When ScAg3Zn8 (P3m1) is calculated with DFT-PBEsol, the volume is 15 Å³/atom.

We ran DFT-r2SCAN on Y5Sc3As4P4 (C2/m) and found that its volume is 22 Å³/atom.